[PBE] HfSnGeSi3N8 [#6]: mean Sn–neighbor distance (4 nearest neighbors) = 2.014 Å, mean Hf–neighbor distance (4 nearest neighbors) = 1.999 Å
[optB88-vdW] AlCu [#187], Co-on-Cu substitution, 1-in-18 replacement: density of states N(E) averaged over approximately E_F ± 0.4 eV = 0.217 states/eV per atom
[rigid-ion Morse (force field)] ordered Mg0.75Zn0.25O [#123], (110) surface, 8.5 Å thick: surface energy = 1.08 J m⁻²
[PBE] CdHgZnS3 [#156], (11-20) surface, 6.1 Å thick: mean nearest-neighbour (NN) spacing = 2.407 Å, film thickness (nucleus to nucleus) = 4.540 Å, minimum interatomic distance = 2.282 Å